Calculated properties

PBE0-D3(BJ)//ωB97X-D3(BJ) gives the oxidative addition reaction NiCl₂ + CH₄ → NiH(CH₃)Cl₂ in the gas phase (remark: the same calculation in ωB97M-V missed its lab check on activation energies) an activation enthalpy at 298 K (from separated reactants, triplet path) of 262.3 kJ/mol.
LAK on r²SCAN geometries gives an O atom (bonded to 2 In, 1 Ga and 1 Zn; 2.95 Å from the defect) at an O vacancy holding one H (charge -1; as H on metal; the missing O was bonded to 1 In, 1 Ga and 2 Zn; nearest metals In at 1.7 Å, Zn at 2.1 Å, Zn at 2.2 Å, Ga at 2.6 Å and Ga at 3.5 Å) in amorphous In-Ga-Zn oxide (In:Ga:Zn = 1:1:2) (remark: such values missed their lab check; a learned potential made the glass; metals trap two of the electrons, and in HSE06 such forms are almost never as stable as charge +1) a quadrupole coupling C_Q of ¹⁷O of -3.84 MHz.
DFT (r2SCAN) gives a Zn atom (bonded to 4 O; 2.65 Å from the defect) at interstitial H (charge -1; as a hydroxyl; nearest metals Zn at 2.6 Å, Zn at 2.7 Å, Zn at 2.9 Å, Ga at 3.0 Å and In at 3.2 Å) in a-InGaZnO (In:Ga:Zn = 1:3:6) (remark: such values missed their lab check; a learned potential made the glass; it may ionize in a larger cell; metals trap two of the electrons, and in HSE06 such forms are almost never as stable as charge +1; the sign means little, as η is near 1) a quadrupole coupling C_Q of ⁶⁷Zn of 10.6 MHz and a field-gradient asymmetry η of 0.95.
HSE06 ΔSCF on r²SCAN+rVV10 geometries predicts that an F atom (bonded to Hf of the surface) of reacted hexafluorobutadiene (split into C4F5 (on Hf and O) and F (on Hf)) on fluorinated (001) surface of monoclinic HfO₂ with a bridging F coverage of 7.6 nm⁻² (coverage 0.95 per nm²) (remark: not checked against measurements; one of several forms of this termination; the surface is metastable, as it has a lower form; other products may be lower) has a core-level F 1s binding-energy shift (relative to F bonded to C in gaseous C4F6, F-C 1.35 Å) of -4.03 eV.
hybrid DFT (HSE06) gives Hf on Ga's site with added H near the interface of amorphous Al2O3 on β-Ga2O3(-201) (2.3 Å into the β-Ga2O3 from interface 1) (remark: one site in one model; its depth differs with its charge; not checked against measurements) a binding energy (positive if bound) relative to interstitial H 4.3 Å into the β-Ga2O3 (Fermi level at the VBM of β-Ga2O3) of -0.05 eV, a binding energy (positive if bound) relative to interstitial H 4.3 Å into the β-Ga2O3 (Fermi level at mid-gap of β-Ga2O3) of -0.05 eV and a binding energy (positive if bound) relative to interstitial H 4.3 Å into the β-Ga2O3 (Fermi level at the CBM of β-Ga2O3) of -0.05 eV.
r²SCAN+rVV10 predicts that the reaction N-H* + Ti(OiPr)4 → N-Ti(OiPr)3* + iPrOH (first ligand exchange) on (NH₂ + H)/AlN(101̄0) at a coverage of one NH₂ on each surface Al and one H on each surface N (0.93 nm² cell) (remark: crowded by its periodic images) has a H-O distance at the transition state (a bond that the reaction forms) of 1.15 Å, a Ti-N distance at the transition state (a bond that the reaction forms) of 2.15 Å, a N-H distance at the transition state (a bond that the reaction breaks) of 1.37 Å, a Ti-O distance at the transition state (a bond that the reaction breaks) of 2.50 Å and a lower bound on the transition state's imaginary frequency of 624 cm-1.
r²SCAN ΔSCF on r²SCAN+rVV10 geometries predicts that a C atom (in C4H12GaN2; bonded to 3 H and N; C-N 1.47 Å; one of 2 alike) of the adsorbed product of the step O-H* + Ga(NMe2)3 → O-Ga(NMe2)2* + HNMe2 on hydroxylated wurtzite ZnO(0001) (5.6 bridging OH/nm²) (coverage 0.92 per nm²) (remark: not checked against measurements; the slab has an unscreened polarization field; the product may have lower forms) has a core-level C 1s binding-energy shift (relative to C bonded to 3 H and N in gaseous Ga(NMe2)3) of -2.26 eV, an initial-state part of the C 1s shift (relative to C bonded to 3 H and N in gaseous Ga(NMe2)3) of -0.95 eV and a final-state (screening) part of the C 1s shift (relative to C bonded to 3 H and N in gaseous Ga(NMe2)3) of -1.31 eV.
ωB97M-V without VV10//ωB97X-D3(BJ) gives gaseous As(NEt2)2(OH) (name: bis(diethylamino)(hydroxy)arsine) a dipole moment of 1.93 D.
r²SCAN+rVV10 on rev-vdW-DF2 geometries gives an ordered monolayer of the thiol C12H10S (R-SH → RS* + ½ H2, R = biphenyl-4-yl) on bare Co(0001) surface (4.76 molecules per nm², 2 per cell) (remark: not checked against measurements) a reaction energy per molecule (from the uncoated surface and the gas, negative if favourable) of -2.36 eV and a work function of the uncoated surface of 5.11 eV.
DFT (r2SCAN) predicts that Mn on Ga's site next to P on N's site in wurtzite GaN (P63mc) (in its lowest form at each charge) (remark: not checked against measurements) has a lowest principal value of the elastic dipole (positive if it expands the crystal) (charge +2, Fermi level at the valence band top) of 10.9 eV, a middle principal value of the elastic dipole (positive if it expands the crystal) (charge +2, Fermi level at the valence band top) of 18.3 eV and a highest principal value of the elastic dipole (positive if it expands the crystal) (charge +2, Fermi level at the valence band top) of 18.3 eV.
DFT (r2SCAN) predicts that the 12 O atoms (those within 4 Å of the defect) at interstitial H (charge -1; as H on metal; nearest metals Zn at 1.6 Å, Zn at 2.4 Å, In at 2.7 Å, In at 3.3 Å and In at 3.4 Å) in amorphous InZnO_x (In/Zn = 2/1) (remark: not checked against measurements; a learned potential made the glass; usually not the lowest form at this charge; without the cell's charged background, about 0.2 eV higher per unit of positive charge) has a mean initial-state O 1s binding-energy shift (relative to the same atoms without the defect) of -0.13 eV.
r²SCAN+rVV10 on rev-vdW-DF2 geometries gives an ordered monolayer of the thiol C11H22S (R-SH → RS* + ½ H2, R = undec-10-enyl) on bare Ni(111) surface (5.5 molecules per nm², 2 per cell) (remark: this kind of calculation missed its lab check; such changes were mostly too negative) a change in work function on coating of -1.28 eV.